Calculated properties

| Formula | Space group | System | Theory | Remark | Result |
|---|---|---|---|---|---|
| Mn3Ga(0001) | P6_3/mmc | t_film = 6.1 Å | DFT (LDA) | - | nearest-neighbor distance averaged over all atoms 2.356 Å; geometric slab thickness excluding atomic radii 4.658 Å; minimum nearest-neighbour distance 2.285 Å |
| HfZrC2 | P4/mmm | (110) surface, 7.0 Å film | DFT-r2SCAN | - | nearest-neighbor distance averaged over all atoms 2.274 Å; geometric slab thickness excluding atomic radii 4.619 Å; minimum nearest-neighbour distance 2.229 Å |
| SnZnSe2 | R3m | freestanding sheet, 1L | PBE+D3(BJ) | - | nearest-neighbor distance averaged over all atoms 2.564 Å; thickness t measured between outermost atomic centres 4.907 Å; lattice parameter a 3.993 Å |
| columbite TiO2(001) | - | t_film = 12.2 Å | DFT-PBEsol | - | nearest-neighbor distance averaged over all atoms 1.845 Å; geometric slab thickness excluding atomic radii 11.33 Å; minimum nearest-neighbour distance 1.811 Å |
| WSSe | R3m | sheet, 5 layers | PBE+D3(BJ) | - | nearest-neighbor distance averaged over all atoms 2.453 Å; thickness t measured between outermost atomic centres 28.06 Å; average layer-to-layer distance 6.200 Å |
| MnAuZn2(110) | P4/mmm | t_film = 7.8 Å | DFT-PBEsol | - | nearest-neighbor distance averaged over all atoms 2.628 Å; geometric slab thickness excluding atomic radii 6.144 Å; minimum nearest-neighbour distance 2.549 Å |
| VSe2 | P-3m1 | freestanding sheet, 2-layer slab | PBE+D3(BJ) | not the ground state | nearest-neighbor distance averaged over all atoms 2.470 Å; thickness t measured between outermost atomic centres 9.176 Å; average layer-to-layer distance 6.002 Å |
| Ga2AlP2Sb | I-4m2 | (100) surface, 8.1 Å film | DFT-PBE | - | nearest-neighbor distance averaged over all atoms 2.415 Å; geometric slab thickness excluding atomic radii 6.713 Å; minimum nearest-neighbour distance 2.346 Å |
| LaCu2Ge2(100) | I4/mmm | t_film = 6.4 Å | DFT-PBE | - | nearest-neighbor distance averaged over all atoms 2.589 Å; geometric slab thickness excluding atomic radii 4.576 Å; minimum nearest-neighbour distance 2.428 Å |
| HfZrN2(110) | P4/mmm | t_film = 6.8 Å | DFT-PBE | - | nearest-neighbor distance averaged over all atoms 2.219 Å; geometric slab thickness excluding atomic radii 4.804 Å; minimum nearest-neighbour distance 2.139 Å |
| MnFe2(0001) | P-3m1 | t_film = 9.7 Å | DFT-PBE | doubtful | nearest-neighbor distance averaged over all atoms 2.300 Å; geometric slab thickness excluding atomic radii 8.646 Å; minimum nearest-neighbour distance 2.172 Å |
| CrZrN2(110) | P4/mmm | t_film = 4.4 Å | DFT-PBEsol | - | nearest-neighbor distance averaged over all atoms 2.041 Å; geometric slab thickness excluding atomic radii 2.350 Å; minimum nearest-neighbour distance 2.002 Å |
| Ruddlesden-Popper Ba2SnO4(001) | - | t_film = 6.6 Å | DFT-PBEsol | - | nearest-neighbor distance averaged over all atoms 2.285 Å; geometric slab thickness excluding atomic radii 4.106 Å; minimum nearest-neighbour distance 2.053 Å |
| SnSi5C2(010) | Cm | t_film = 8.9 Å | DFT-PBE | - | nearest-neighbor distance averaged over all atoms 2.024 Å; geometric slab thickness excluding atomic radii 8.329 Å; minimum nearest-neighbour distance 1.797 Å |
| CaFe2P2 | - | (101) thin film, about 7 Å thick, with arsenic in place of the outermost phosphorus | DFT-PBE | - | nearest-neighbor distance averaged over all atoms 2.357 Å; thickness t measured between outermost atomic centres 6.575 Å; distance from a substituent to the closest unsubstituted atom of the slab 2.284 Å |
| ZrN | - | (10-10) film, about 8 Å thick, with P for the outermost N | DFT-PBEsol | - | nearest-neighbor distance averaged over all atoms 2.316 Å; thickness t measured between outermost atomic centres 8.409 Å; distance from a substituent to the closest unsubstituted atom of the slab 2.597 Å |
| InGaPSb(11-20) | P3m1 | t_film = 6.3 Å | DFT-PBEsol | - | nearest-neighbor distance averaged over all atoms 2.455 Å; geometric slab thickness excluding atomic radii 4.859 Å; minimum nearest-neighbour distance 2.300 Å |
| HfTaSe4 | P2/m | freestanding sheet, 2-layer slab | PBE+D3(BJ) | - | nearest-neighbor distance averaged over all atoms 2.616 Å; thickness t measured between outermost atomic centres 9.396 Å; average layer-to-layer distance 6.107 Å |
| Na3PS4(001) | I-43m | t_film = 13.8 Å | DFT-PBEsol | - | nearest-neighbor distance averaged over all atoms 2.345 Å; geometric slab thickness excluding atomic radii 12.89 Å; minimum nearest-neighbour distance 2.050 Å |
| BN(110) | F-43m | t_film = 5.1 Å | DFT-PBEsol | - | nearest-neighbor distance averaged over all atoms 1.483 Å; geometric slab thickness excluding atomic radii 3.807 Å; minimum nearest-neighbour distance 1.456 Å |
| LiBC5(010) | Amm2 | t_film = 15.3 Å | DFT-PBE | - | nearest-neighbor distance averaged over all atoms 1.542 Å; geometric slab thickness excluding atomic radii 14.07 Å; minimum nearest-neighbour distance 1.253 Å |
| t-Te(10-11) | - | t_film = 17.9 Å | DFT-PBEsol | - | nearest-neighbor distance averaged over all atoms 2.825 Å; geometric slab thickness excluding atomic radii 18.45 Å; minimum nearest-neighbour distance 2.648 Å |
| ZnSiO3(100) | C2/m | t_film = 11.8 Å | DFT-PBE | - | nearest-neighbor distance averaged over all atoms 1.824 Å; geometric slab thickness excluding atomic radii 11.20 Å; minimum nearest-neighbour distance 1.654 Å |
| 2H-SnS2 | - | freestanding sheet, 2-layer slab | PBE+D3(BJ) | - | nearest-neighbor distance averaged over all atoms 2.580 Å; thickness t measured between outermost atomic centres 8.794 Å; average layer-to-layer distance 5.831 Å |
| EuMnCoAs2 | I-4m2 | (100) surface, 3.9 Å film | DFT-PBEsol | doubtful | nearest-neighbor distance averaged over all atoms 2.444 Å; geometric slab thickness excluding atomic radii 5.046 Å; minimum nearest-neighbour distance 2.278 Å |
| Ga5P4Sb(100) | Imm2 | t_film = 8.0 Å | DFT-PBE | - | nearest-neighbor distance averaged over all atoms 2.391 Å; geometric slab thickness excluding atomic radii 7.184 Å; minimum nearest-neighbour distance 2.344 Å |
| TiPdSi2(010) | P2_1/m | t_film = 7.1 Å | DFT-PBE | - | nearest-neighbor distance averaged over all atoms 2.435 Å; geometric slab thickness excluding atomic radii 5.626 Å; minimum nearest-neighbour distance 2.334 Å |
| delta′-Ti2N(001) | - | t_film = 4.4 Å | DFT-PBEsol | - | nearest-neighbor distance averaged over all atoms 2.076 Å; geometric slab thickness excluding atomic radii 2.509 Å; minimum nearest-neighbour distance 2.072 Å |
| LaAg2(110) | Imma | t_film = 8.0 Å | DFT-PBEsol | - | nearest-neighbor distance averaged over all atoms 2.865 Å; geometric slab thickness excluding atomic radii 7.131 Å; minimum nearest-neighbour distance 2.751 Å |
| InAl3As4(010) | Cm | t_film = 4.1 Å | DFT-PBEsol | - | nearest-neighbor distance averaged over all atoms 2.429 Å; geometric slab thickness excluding atomic radii 2.698 Å; minimum nearest-neighbour distance 2.399 Å |
| In | - | (001) film, about 12 Å thick, with Mg for the outermost In | DFT-PBE | - | nearest-neighbor distance averaged over all atoms 3.100 Å; thickness t measured between outermost atomic centres 8.524 Å; distance from a substituent to the closest unsubstituted atom of the slab 3.028 Å |
| InSbSeTe2 | R3m | freestanding sheet, 3-layer slab | PBE+D3(BJ) | - | nearest-neighbor distance averaged over all atoms 2.911 Å; thickness t measured between outermost atomic centres 26.04 Å; average layer-to-layer distance 9.559 Å |